Computed values

compound  symmetry  system  measured  method  remark  result
alpha-nickel molybdate  C2/m, monoclinic  In replacing Ni (site 2 of 2), 1 in 4  -  HSE06  doubtful: it includes the strain energy of another functional's geometry  substitution energy 1.5 eV
HfTiO4  P21  neutral Hf vacancy, 24-atom cell  HfTiO4 (orthorhombic, Pbcn): optical gap 3.42 eV (film, annealed, indirect allowed transition, XPS Hf:Ti 0.38:0.62, optical absorption)  HSE06  doubtful  calculated widest gap near the Fermi level 1.768 eV